crystal & symmetry & case & theory & remark & result \\
\hline
Sn-alloyed polar Pca2₁ Hf0.5Zr0.5O2 with Sn on 6.25% of cation sites & - & (001) film with εxx = εyy = -2% in the film plane, one quasirandom Hf15Zr15Sn2O64 supercell, monodomain, index 1 for the long axis, index 3 for the polarization direction relative to fluorite & r2SCAN & not checked against measurements & effective piezoelectric coefficient d33,f of a clamped film along the film normal -2.14 pm/V \\
(2,4-dimethylpentadienyl)(ethylcyclopentadienyl)ruthenium adsorbed on bare θ-TaN(0001), ending in Ta & - & coverage 1.12 per nm², reacted: split into RuC10H15 (on Ta) and C4H5 (on Ta), 4 Ru-C, 1 C-H and 1 C-C bonds opened and 1 Ru-H bond formed & rev-vdW-DF2 & the same calculation in r2SCAN+rVV10 missed its lab check; the surface is metastable, as it has a lower form; other products may be lower & reactive adsorption energy E_ads vs. gas-phase adsorbate (more negative = stronger binding) -6.74 eV \\
bare Mo(110) slab & - & reaction [C4H9O3P]H* + MoO2Cl2 → [C4H9O3P]MoO2Cl* + HCl at a full inhibitor layer of butylphosphonic acid (bound by BuPO3H2 → PC4H10O3* + ½ H2; 5.9 per nm²), less one molecule per cell,, lateral cell area 1.54 nm², under 10 Pa of gas & transition-state theory on r2SCAN+rVV10 & not checked against measurements; from a constrained structure, not a true saddle; the adsorbed precursor is ionized, so this holds only at about one per cell; the reference layer relaxed to a lower form; with estimated vibrations & log10(A / s⁻¹) for the reaction from the adsorbed state at 400 °C 11.5; log10 of the first-order rate constant for reaction of the adsorbed species, in s⁻¹, at 400 °C -4.3 \\
S segregated at the Σ5 (310)[001] symmetric tilt grain boundary in fcc Ir & - & preferred interstitial site, areal solute density 1/0.94 nm⁻² & r2SCAN & this method missed its lab check & energy change on moving the solute from a substitutional site in bulk Ir to the segregation site -2.06 eV \\
Al3O3N glass & - & reaction Al-N + H2O → Al-OH + H-N of one molecule with one Al-N bond, for cleavage of one typical Al–N bond of length 1.82 Å, Al center bound to 2 O and 2 N, departing N bound to 4 Al, angles at N of 106°, 115° and 127° to the bond & r2SCAN+rVV10 & barely checked against measurements; a learned potential made the glass; other bonds change too; probably about 0.2 eV too low, to judge by coupled cluster on molecules; the search is unsure in glasses with a metal; includes the molecule's move from another atom, where it may react more easily; the attacked bond doesn't fully break & energy barrier relative to the most stable pre-reaction complex at the bond 1.50 eV \\
gas-phase dissociative electron attachment e⁻ + iPr-fmd → (CH3)2CHNCHNC(CH3)2⁻ + H & - & parent molecule: the neutral radical of the N,N'-diisopropylformamidinato ligand & PBE0-D3(BJ)//ωB97X-D3(BJ) & not checked against measurements & thermochemical onset at 0 K 1.44 eV \\
wurtzite ZnO & P63mc & Au on Zn's site, charge 0, spin 1/2, about Cs symmetry, nucleus: Zn with 4 O at 1.95 to 2.02 Å, 2.97 Å from the atom with the most spin, mean of 2 alike & HSE06 & the isotropic part lacks core polarization & a_iso(⁶⁷Zn) -7.20 MHz; axial component (A∥ − A_iso)/2 of the ⁶⁷Zn hyperfine tensor -0.59 MHz \\
gaseous AgO & - & name: silver monoxide & ωB97M-V without VV10//ωB97X-D3(BJ) & - & dipole moment 5.47 D \\
one Al atom on free-standing monolayer 1T-ZrS2 with one S vacancy in the upper face & - & - & HSE06+rVV10 on r2SCAN+rVV10 geometries & not checked against measurements & activation energy for passing through the sheet from above, starting from the landing site 1.82 eV; penetration barrier from below, relative to the landing site 1.47 eV \\
vapor-phase oxidative addition (OA) step Ir(CH2CHCH2)(CO)2 + SiH2Cl2 → IrH(CH2CHCH2)(SiHCl2)(CO)2 & - & - & PBE0-D3(BJ)//ωB97X-D3(BJ) & the same calculation in ωB97M-V missed its lab check on transition metals' reaction enthalpies & reaction enthalpy ΔHr (298 K) -100.4 kJ/mol \\
anatase TiO2:In,H (2 In replacing Ti, 2 interstitial H, 8-formula-unit cell) & - & energetically most favorable arrangement found, stress-free cell (P1), referred to ideal anatase axes with a ≤ b, mechanically clamped single-domain response at 0 K & LDA & the same calculation in r2SCAN+rVV10 missed its lab check & average static permittivity ⟨εs⟩ 32.4; a-axis static dielectric constant 28.0; b-axis static dielectric constant 49.3; εc(0) 19.7 \\
Ti-alloyed polar Pca2₁ HfO2 with Ti on 6.25% of cation sites & - & (111) film with εxx = εyy = -1% in the film plane, one quasirandom Hf30Ti2O64 supercell, monodomain, index 1 for the long axis, index 3 for the polarization direction relative to fluorite & LDA & not checked against measurements & elastic stiffness constant C11 448 GPa; elastic stiffness constant C22 423 GPa; elastic stiffness constant C33 401 GPa; elastic stiffness constant C23 143 GPa; elastic stiffness constant C13 142 GPa; elastic stiffness constant C12 184 GPa \\
amorphous Al2O3 with 7.2 OH/nm² & - & reaction O-H* + MoO2Cl2 → O-MoO2Cl* + HCl at a full inhibitor layer of acetic acid (bound by AcOH + OH* → C2H3O2* + H2O; 5.4 per nm²), lateral cell area 1.11 nm², under 10 Pa of gas & transition-state theory on optB88-vdW//r2SCAN+rVV10 & not checked against measurements; one patch of a glass that a learned potential made; the reference layer relaxed to a lower form; the slab has a lower form; with estimated vibrations & log10[k_des(product) (s⁻¹)] at 400 °C 12.2 \\
isolated neutral Li–Os diatomic system & - & for the lowest state found, signed by the polarity of the osmium end & scalar-relativistic r2SCAN & - & electric dipole moment μ(r = 0.125 Å) 0.22 D; electric dipole moment μ(r = 0.15 Å) 0.26 D; electric dipole moment μ(r = 0.2 Å) 0.34 D; electric dipole moment μ(r = 0.25 Å) 0.40 D; electric dipole moment μ(r = 0.3 Å) 0.88 D; electric dipole moment μ(r = 0.35 Å) 1.08 D \\
reactant complex of the gas-phase ligand exchange Ru(C2H5)Cp(CO)2 + AlCl3 → RuCpCl(CO)2 + Al(C2H5)Cl2 & - & spin multiplicity 1 & PBE0-D3(BJ)//ωB97X-D3(BJ) & not checked against measurements & ΔH(298 K) relative to separated reactants -63.1 kJ/mol \\
Pca2_1 Hf0.5Zr0.5O2 (001) slab in vacuum (6 cation layers) & - & P along c, Hf and Zr ordered on alternate planes, F⁻ adsorption on the positive side and F-for-O substitution on the negative side, 1 of each per 26 Å² & r2SCAN+rVV10 & not checked against measurements & surface energy σ (mean of both faces, relative to the crystal and free HF and H2O at 0 K) 1.27 J/m2; E_rel w.r.t. bulk monoclinic P21/c, HF(g) and H2O(g) at 0 K 388.6 meV per cation; polymorph energy of the bulk from which the slab was cut, measured from the monoclinic (P21/c) bulk 39.3 meV per cation; vacuum-level shift on going from the negatively to the positively polarised face -0.94 eV \\
HfO2 & Pca21 & Lu on Hf's site, net spin 2 μB at charge +1 and 1 μB at charge 0 & r2SCAN & the same atoms are lower as another defect; one charge would lose its carrier to a band; from an extrapolated curve; such barriers missed their lab check, and real ones can be far lower & height of the crossing point above the initial-state minimum in the configuration coordinate diagram, hole capture at q = 0 0.19 eV; Marcus hole-capture barrier, q = 0 0.19 eV \\
Ga,Nb-codoped polar orthorhombic Hf0.5Zr0.5O2 (Pca2₁) with 12.5% Ga and 12.5% Nb on the cation sites & - & zero external stress, single Hf12Zr12Ga4Nb4O64 SQS cell, lowest-lying free (unconstrained) switching path found, 32-f.u. cell & r2SCAN & not checked against measurements; the saddle is unconfirmed & energy barrier for polarization reversal 2.8 meV per formula unit \\
amorphous oxide with a metal composition of In:Ga:Zn = 2:1:2 & - & In atom (bonded to 5 O; 2.52 Å from the defect) at an O vacancy holding two H (charge +2; as one H on metal and a hydroxyl; the missing O was bonded to 3 In and 1 Ga; nearest metals Ga at 1.8 Å, In at 2.3 Å, In at 2.5 Å, In at 2.5 Å and Ga at 3.6 Å) & r2SCAN & such values missed their lab check, which had only other elements; a learned potential made the glass & QCC C_Q for In-115 -267 MHz; ηQ 0.60 \\
polar orthorhombic (Pca21) Hf0.5Zr0.5O2 with Y on 3.12% of the cation sites, Ga on 3.12% of the cation sites and compensating vacancies on 1.56% of the O sites & - & stress-free, one quasi-random Hf15Zr15YGaO63 cell, single domain, axis 1 the long one and 3 along the polarization as counted from fluorite & PBEsol & not checked against measurements & piezoelectric coefficient e33 -1.19 C/m²; piezoelectric coefficient e31 -1.22 C/m²; piezoelectric coefficient e32 -1.37 C/m²; piezoelectric coefficient e15 -0.16 C/m²; piezoelectric coefficient e24 0.76 C/m² \\
GaAuCa & Pnma & geometry optimized at the r²SCAN level, axis convention b < a < c & r2SCAN + Boltzmann transport with a constant mean free path & this method missed its lab check; the mean Hall coefficient's sign depends on the scattering that is assumed; the bands' parts of the mean Hall coefficient nearly cancel, so unequal scattering could change even its sign & initial slope dρ_H/dB of the ordinary Hall resistivity for B ∥ a at 295 K (negative if electron-like) 0.400 ×10⁻¹⁰ m³/C; ordinary Hall coefficient R0 at 295 K in a weak field parallel to b (negative for electron-like carriers) -3.79 ×10⁻¹⁰ m³/C; 295 K low-field ordinary Hall coefficient (B along c, electrons negative, holes positive) -3.81 ×10⁻¹⁰ m³/C; low-field ordinary Hall constant at 295 K, averaged over field directions (positive if hole-like) -2.40 ×10⁻¹⁰ m³/C \\
stack of SiO2 on the polar faces of GaN & - & interface #1, SiO2 in contact with the (0001) Ga face of GaN & TASK & one small model of the interface; the same calculation in HSE06 missed its lab check & height of the GaN valence band maximum above that of amorphous SiO2 0.92 eV; ΔEC = EC(a-SiO2) − EC(GaN) 4.47 eV \\
the aqueous cleavage of the Si-C bond of Si(CH3)2(OH)-CH3 (a cluster model of a low-k organosilicate) by HF2⁻ & - & 3 further explicit waters, etchant at 1 mol/L, direct path with no adduct & PBE0-D3(BJ)/SMD//B3LYP-D4 & this method missed its lab check; the change with temperature is unreliable; B3LYP-D4 and ωB97M-V disagree, so the saddle may be misplaced & log10(k_Eyring/s⁻¹) per bond at 80 °C with 1 mol/L etchant -13.7 \\
amorphous Si3N4 with 4.3 NH2 and 4.3 NH per nm² & - & (1-ethyl-1,4-cyclohexadiene)(ethylbenzene)ruthenium adsorbed on a full inhibitor layer of butanal (bound by butanal → C4H8O*; 0.9 per nm²), 1.16 nm² cell & r2SCAN+rVV10 & one patch of a glass that a learned potential made; the slab has a lower form & shortest distance from the molecule's H to the surface's Si 2.83 Å; precursor Ru height above the top non-hydrogen atom of the undisturbed layer -1.5 Å; Q_Bader(adsorbate) 0.00 e \\